* Sr2Rh4Sn3Sb (P-4m2): HSE06 density of states within about 0.4 eV of the Fermi level 0.419 states/eV per atom
* FeCoPt₂(010) slab (Cm), d_slab = 5.4 Å: HSE06 (remark: doubtful: it includes the strain energy of another functional's geometry) surface energy 1.91 J/m2
* ScZrSnC (P6̄m2): WC density of states within about 0.4 eV of the Fermi level 0.358 states/eV per atom
* Na₃H₂I, (100)-oriented film, ~9 Å thick, indexed on the ordered crystal's axes: PBEsol lattice constant a 4.692 Å, lattice constant b 11.93 Å, height between the outermost atoms 6.579 Å
* RbFeSe₂ (C2/c), v_Se⁰, 32 atoms per supercell: HSE06 calculated widest gap near the Fermi level 2.090 eV, calculated gap between filled and empty levels 2.090 eV, net spin moment of the cell 0.000 μB, largest spin moment on one atom 3.712 μB
* Zr₂AsN(110) slab (P4/mmm), d_slab = 5.0 Å: r2SCAN density of states within about 0.2 eV of the Fermi level 0.456 states/eV per atom
* Ta₂WCo₁₂ (I4/m): PBEsol calculated band gap 0.00 eV
* ordered CuIn₀.₅Al₀.₅Te₂ (I4̄): r²SCAN-L (remark: doubtful: it includes the strain energy of another functional's geometry) formation energy -0.37 eV/atom